Computed values

crystal  system  method  vacuum-level shift upon adsorption (vs. the adsorbate-free surface) [eV]
hydroxylated α-Al₂O₃(0001) surface with 15.3 bridging OH groups per nm²  intact adsorbed Sn(OMe)4, surface coverage 0.73 nm⁻²  r2SCAN on r2SCAN+rVV10 geometries  0.20
hydroxylated α-cristobalite SiO₂(101) (single silanols, 4.9 OH/nm²)  intact adsorbed SiMe3(NMe2), surface coverage 0.61 nm⁻²  r2SCAN on r2SCAN+rVV10 geometries  -0.51